H-terminated Ge(110) (one H per top Ge atom) with 2.9 HCl per nm² adsorbed, 1.36 nm² surface cell; r²SCAN+rVV10 (remark: a rebuilt layer, which a real surface needn't reach; this method missed its lab check on level shifts); VBM of the upper half of the slab vs. vacuum -5.21 eV; lowest unoccupied state in the upper half of the slab, referenced to the vacuum level -4.00 eV
reaction Zn(C2H5)2* → Zn(C2H5)* + C2H5* on Ru(0001) precovered with 3.1 Me-amd per nm², 1.59 nm² cell, Me-amd: N,N'-dimethylacetamidinate; harmonic transition-state theory on r²SCAN+rVV10//rev-vdW-DF2 (remark: the same calculation in rev-vdW-DF2 missed its lab check on clean surfaces' barriers; may be too fast, as any rise to the separated fragments isn't counted); log10 k_f(200 °C) in s⁻¹ 11.6; log10 k_f(300 °C) in s⁻¹ 11.6; log10 k_f(400 °C) in s⁻¹ 11.6